{"compound": "Sc6MnNi", "space_group": "P21/m", "method": "r²SCAN", "remark": "the magnetic order is undecided", "largest atomic moment [μB]": 3.44, "magnetisation [T]": 0.08, "size of the spin polarisation at Fermi level [%]": 28, "lead of parallel spins over the best other order [meV per magnetic atom]": 3}
{"compound": "monoclinic Ir2WO7", "space_group": "#14", "method": "r²SCAN+rVV10", "density [g/cm³]": 10.17, "energy above competing phases [meV/atom]": 48, "cohesive energy [eV/atom]": 5.83, "states at Fermi level [per eV per atom]": 0.30}
{"compound": "hexagonal Nb2PdSn2", "space_group": "#194", "method": "r²SCAN", "density [g/cm³]": 8.90, "energy above competing phases [meV/atom]": 275, "cohesive energy [eV/atom]": 4.75, "states at Fermi level [per eV per atom]": 0.61}
{"compound": "tetragonal magnesium cyanamide(110) slab", "space_group": "#122", "method": "r²SCAN+rVV10", "surface energy [J/m2]": 0.62}
{"compound": "cubic Fe2TiSi", "space_group": "#225", "method": "r²SCAN", "bulk modulus [GPa]": 251}
{"compound": "trigonal Ca3ZrO5", "space_group": "#143", "method": "r²SCAN", "volume [Å³/atom]": 13.8}
{"compound": "rhombohedral Fe3MoO6", "space_group": "#146", "method": "r²SCAN+U", "volume [Å³/atom]": 10.7}
{"compound": "BaAl2Si2O8", "space_group": "P-3", "method": "r²SCAN+rVV10", "formation energy [eV/atom]": -3.30, "expt.": "BaAl2Si2O8 (phase not stated): formation enthalpy = -4222.1 kJ/mol, or -3.3661 eV/atom (298 K)"}
{"compound": "hexagonal ordered Sc0.4Ga0.6N", "space_group": "#194", "method": "r²SCAN", "formation energy [eV/atom]": -0.98}
{"compound": "Bi4TeS5", "space_group": "Pmn21", "method": "r²SCAN+rVV10", "net magnetic moment [μB/atom]": 0.00}
{"compound": "trigonal Cu3FeGaRh3O9", "space_group": "#156", "method": "r²SCAN+U", "density [g/cm³]": 6.57, "energy above competing phases [meV/atom]": 25}
{"compound": "monoclinic BaNi2SiO6", "space_group": "#11", "method": "r²SCAN+U", "density [g/cm³]": 4.84, "energy above competing phases [meV/atom]": 53}